- Pb3CdTe4 (space group I4/mmm): MACE-MPA-0 (machine-learned potential) volume 33.8 Å³/atom
- trigonal Pd-Mn compound PdMn2 (space group P-3m1, #164): PET-OMat-S (machine-learned potential) (remark: not the ground state; without LO-TO splitting) highest zone-center phonon frequency 249 cm-1
- HfSn3O8 (space group P2/m): PBE hole mass (harmonic mean over directions) 1.700 m_e
- monoclinic tin zinc oxide SnZnO2 (space group C2/m, #12): rev-vdW-DF2 mean electron effective mass 0.15 m_e
- tetragonal scandium zinc indium carbide Sc6ZnInC2 (space group P4/mmm, #123): MACE-MPA-0 (machine-learned potential) elastic constant C44 72.96 GPa
- rhombohedral iron vanadium oxide FeVO3 (space group R3c, #161), +1.5% (0001) biaxial strain: PBEsol (remark: doubtful) net magnetic moment 0.60 μB/atom; vs measured: unstrained FeVO3 (phase not stated): saturation moment per atom = 0.03 μB (4.2 K, at 11 kG, weak net moment, vibrating coil magnetometer)
- Fe2Ni (space group I4/mmm): WC density of states within about 0.2 eV of the Fermi level 0.768 states/eV per atom, mean Fermi velocity 3.725 10⁵ m/s, spin polarisation near the Fermi level -34.09 %, largest spin moment on one atom 2.513 μB
- alpha-anhydrous magnesium chloride (space group R-3m, #166), +3% biaxial (0001) strain at constant perpendicular cell length: PET-OMat-S+D3(BJ) (machine-learned potential) energy relative to the unstrained cell 10.48 meV/atom, mean in-plane stress, positive in tension 2.374 GPa